Task: estimate the r²SCAN result for In2Se4Te4Zn5 (C2).
Answer: E_f -0.64 eV atom⁻¹

Q: What does PET-OMat-S (machine-learned potential) give for Ag2Zn3Ga2 (C2/m) (remark: doubtful: it relaxed to a cell whose proportions differ from the given one's by over 8%)?
A: The E_f is 0.00 eV atom⁻¹.

Task: estimate the SCAN result for IrPdYb (Imma).
Answer: E_f -0.85 eV atom⁻¹

Q: What does SevenNet-l3i5 (machine-learned potential) give for Pb3Ru2Sn (Fmm2)?
A: The E_f is 0.07 eV atom⁻¹.

Task: estimate the vdW-DF3-opt2 result for LaRhPdGa2 (P4/nmm) (remark: doubtful: it includes the strain energy of another functional's geometry).
Answer: E_f -0.84 eV atom⁻¹

Q: What does r²SCAN give for Ba2Mg6Sn3 (P-62m)?
A: The E_f is -0.43 eV atom⁻¹.

Task: estimate the PET-MAD-S 1.6 (machine-learned potential) result for Y3GeC (Cmcm).
Answer: E_f -0.70 eV atom⁻¹

Task: estimate the r2SCAN+SOC result for Au3CuLi16 (I4/m).
Answer: E_f -0.23 eV atom⁻¹

Task: estimate the r²SCAN result for AlCa2CrF10 (P-1).
Answer: E_f -3.81 eV atom⁻¹

Task: estimate the HSE result for CuLa3 (Pnma).
Answer: E_f -0.08 eV atom⁻¹

Q: What does rMS-RPBEl give for Si4Ta3Ti2 (P21/c) (remark: doubtful: it includes the strain energy of another functional's geometry)?
A: The E_f is -0.63 eV atom⁻¹.

Task: estimate the rVV10 result for Br4CoRh3Te4 (R3m).
Answer: E_f -0.49 eV atom⁻¹

Task: estimate the LDA result for Pd3S2Tl2 (R-3m) (remark: doubtful: it includes the strain energy of another functional's geometry).
Answer: E_f -0.41 eV atom⁻¹

Task: estimate the GGA-PBEsol result for Hg2S2SeTe7Zn8 (C2).
Answer: E_f -0.40 eV atom⁻¹

Q: What does r2SCAN+SOC give for Ag2Au3In (Pmmn) (remark: doubtful: it includes the strain energy of another functional's geometry)?
A: The E_f is -0.10 eV atom⁻¹.

Q: What does rVV10 give for Hf2TiSe4Te2 (C2/m)?
A: The E_f is -1.02 eV atom⁻¹.

Task: estimate the r²SCAN result for CoPt4 (R-3m).
Answer: E_f -0.07 eV atom⁻¹

Q: What does PET-OMAD-S+D3(BJ) (machine-learned potential) give for Rb4K4Ag4As3P (Cm)?
A: The E_f is -0.35 eV atom⁻¹.

Q: What does SevenNet-l3i5 (machine-learned potential) give for GeIn2SnTe4 (P2/m)?
A: The E_f is -0.25 eV atom⁻¹.

Q: What does vdW-DF-cx give for Cu4Rh3 (I4/mmm) (remark: doubtful: it includes the strain energy of another functional's geometry)?
A: The E_f is 0.06 eV atom⁻¹.

Task: estimate the HSE result for Na3AsS4 (sodium thioarsenate) (Pmn21).
Answer: E_f -0.82 eV atom⁻¹

Task: estimate the PET-OMat-S (machine-learned potential) result for Gd2Co2BC3 (P1).
Answer: E_f -0.37 eV atom⁻¹

Q: What does PET-OMat-S (machine-learned potential) give for RuSb (Pnma)?
A: The E_f is -0.10 eV atom⁻¹.

Q: What does MS-PBEl give for Al5As2N3 (C2)?
A: The E_f is -0.79 eV atom⁻¹.